Within PBEsol ΔSCF on r2SCAN+rVV10 geometries, a surface C atom (bonded to 3 H; 1.3 Å below the adsorbate-free surface's top heavy atom) beside reacted atomic Cl (bonded to the surface, from which CH3 came loose) on SiO₂ (amorphous, Si-CH₃ coverage 4.1 nm⁻²) (coverage 0.69 per nm²) (remark: its lab check passed, but had no case like this; one small patch, and a learned potential made the glass; other products may be lower; about the mean of a spin-split line) is found to have a C 1s BE (vs. E_vac of the adsorbate-free surface, one-point calibration to experiment) of 290.24 eV.